Computed values

formula  symmetry  functional  remark  formation energy [eV/atom]
Ti₃Ag₃Au  Amm2, orthorhombic  optB88-vdW  doubtful: it includes the strain energy of another functional's geometry  -0.11